DFT (r2SCAN) gives Ru self-diffusion along the coincidence interface of Ru(0001) with N-terminated TiN(111) (16:13 coincidence cell, rotation angle 13.9°, TiN strained by 0.3% and 0.3%) (remark: this method missed its lab check; an idealized interface) a VFE of Ru of 0.77 eV and a Ru self-interstitial formation energy of 4.85 eV.